hexagonal Ge3Si9N16 [P-6] | r²SCAN | calculated band gap 4.30 eV
monoclinic InAlS2 [C2/c] | HSE | calculated band gap 2.29 eV
In2SiO5 [P21/c] | HSE | calculated band gap 3.72 eV
cubic ScCu24Al7 [Pm-3m] | r²SCAN | calculated band gap 0.00 eV
Na2Li2Sr2CaSi2N6 [Cm] | HSEsol | calculated band gap 3.35 eV
ScCu2Al [Fm-3m] | r²SCAN | calculated band gap 0.00 eV
NiTiF8 [C2/m] | HSE | calculated band gap 2.25 eV
Ag15Au2Ir15S32 [C2/m] | r2SCANh | calculated band gap 0.83 eV